Simulation summary

When L10 NiPd is calculated with PBE, the elastic constant C12 is 110.6 GPa, the elastic constant C13 is 153.7 GPa, the elastic constant C33 is 219.3 GPa, the elastic constant C44 is 103.9 GPa, the largest spin moment on one atom is 0.774 μB and the Poisson's ratio (Hill average) is 0.327.

We ran PBE on trigonal CoPdNi (space group P3m1) and found that its elastic constant C12 is 132.0 GPa, its elastic constant C13 is 108.1 GPa, its elastic constant C33 is 331.8 GPa, its elastic constant C44 is 70.73 GPa, its largest spin moment on one atom is 1.865 μB and its Poisson's ratio (Hill average) is 0.308.

We ran PBEsol on trigonal CoNiCu (space group P3m1) and found that its elastic constant C12 is 148.9 GPa, its elastic constant C13 is 114.7 GPa, its elastic constant C33 is 378.0 GPa, its elastic constant C44 is 78.18 GPa, its largest spin moment on one atom is 1.631 μB and its Poisson's ratio (Hill average) is 0.306.

When MnNiZn2 (space group P4/mmm) is calculated with LDA, the elastic constant C12 is 73.25 GPa, the elastic constant C13 is 159.6 GPa, the elastic constant C33 is 185.6 GPa, the elastic constant C44 is 131.2 GPa and the largest spin moment on one atom is 2.391 μB.

We ran PBEsol on tetragonal Co2Ag (space group I4/mmm) and found that its elastic constant C12 is 91.89 GPa, its elastic constant C13 is 146.5 GPa, its elastic constant C33 is 209.9 GPa, its elastic constant C44 is 94.40 GPa, its largest spin moment on one atom is 1.629 μB and its Poisson's ratio (Hill average) is 0.319.

When LiMgPdSn-type RuFeCoSi is calculated with LDA, the elastic constant C12 is 219.1 GPa, the elastic constant C44 is 126.9 GPa, the largest spin moment on one atom is 2.627 μB, the Poisson's ratio (Hill average) is 0.330, the longitudinal speed of sound in a polycrystal is 6.755 km/s and the transverse speed of sound in a polycrystal is 3.400 km/s.

We ran PBEsol on Mg8TeS3Se4 (space group R-3m) and found that its elastic constant C12 is 36.27 GPa, its elastic constant C13 is 36.94 GPa, its elastic constant C33 is 125.3 GPa, its elastic constant C44 is 45.35 GPa, its Poisson's ratio (Hill average) is 0.224 and its longitudinal speed of sound in a polycrystal is 5.738 km/s.

We ran PBEsol on trigonal Cu2ScGaO4 (space group P-3m1) (remark: doubtful) and found that its elastic constant C12 is 80.73 GPa.

When tetragonal Fe2CoAl (space group P4/mmm) is calculated with PBEsol, the elastic constant C12 is 106.0 GPa, the elastic constant C13 is 175.7 GPa, the elastic constant C33 is 191.3 GPa, the elastic constant C44 is 137.2 GPa and the largest spin moment on one atom is 1.949 μB.